Simulation summary

According to DD-PBE0 on HSE06 geometries, Ca on Al's site next to Mg on Al's site in wurtzite AlN [P63mc] (charge +1, spin 3/2, about Cs symmetry, nucleus: Al with 4 N at 1.86 to 1.90 Å, 5.24 Å from the atom with the most spin, mean of 2 alike) (remark: a state with opposed spins is lower; the ground state is unsure) has a quadrupole coupling constant CQ(²⁷Al) of 6.30 MHz and a spin-up minus spin-down electron count in the atom's Voronoi cell of -0.004 electrons.
According to r2SCAN on HSE06 geometries, F incorporated on the O sublattice neighboring interstitial H (F_O–H_i) in θ-Al2O3 (charge -1, spin 1/2, on the O site with 3 Al at a mean 1.83 Å, about C1 symmetry, nucleus: Al with 4 O at 1.78 to 1.83 Å, 2.61 Å from the atom with the most spin) (remark: this charge is never the stable one) has a quadrupole coupling constant CQ(²⁷Al) of 3.75 MHz and a spin-up minus spin-down electron count in the atom's Voronoi cell of 0.178 electrons.
At the r2SCAN on HSE06 geometries level, Al on Zr's site next to interstitial H in HfZrO4 [Pc] (polar orthorhombic phase, Hf and Zr in alternate (001) planes, charge +1, spin 1/2, about C1 symmetry, nucleus: Al with 5 O at 1.85 to 1.97 Å and 1 H at 2.13 Å, part of the defect, 2.52 Å from the atom with the most spin) (remark: a lower, rearranged state exists) shows a quadrupole coupling constant CQ(²⁷Al) of 5.13 MHz and a spin-up minus spin-down electron count in the atom's Voronoi cell of -0.001 electrons.